{"compound": "CsH2I", "space_group": "Pmmn", "system": "+1.6% biaxial strain in the (001) plane", "method": "GW (G0W0 from LDA)", "computed band gap [eV]": 6.5}
{"compound": "PdGeTe", "space_group": "F-43m", "method": "AM05", "energy of formation [eV/atom]": -0.2}
{"compound": "Al2In2SnO8", "space_group": "C2/m", "method": "MS0", "remark": "doubtful: it includes the strain energy of another functional's geometry", "energy of mixing from In4SnO8 and Al4SnO8 in the C2/m structure [meV/atom]": -32.63}
{"compound": "ZnN", "space_group": "F-43m", "system": "on the lattice of CoN", "method": "BEEF-vdW", "density of states within about 0.2 eV of the Fermi level [states/eV per atom]": 0.650, "mean Fermi velocity [10⁵ m/s]": 5.159}
{"compound": "HfTiZrSn", "space_group": "P4mm", "method": "SOGGA", "density of states within about 0.2 eV of the Fermi level [states/eV per atom]": 1.318, "mean Fermi velocity [10⁵ m/s]": 2.389}
{"compound": "HfFeGa5", "space_group": "P4/mmm", "system": "-3.6% uniaxial strain along [100]", "method": "GGA-PBEsol", "volume [Å³/atom]": 15}
{"compound": "AgGa2AsSe2", "space_group": "I-4m2", "method": "r2SCAN+rVV10", "computed smallest direct gap [eV]": 0.296}
{"compound": "WAlO4", "space_group": "C2/m", "system": "-1% biaxial strain in the (001) plane", "method": "r2SCAN meta-GGA", "remark": "without LO-TO splitting", "top optical phonon [cm-1]": 904}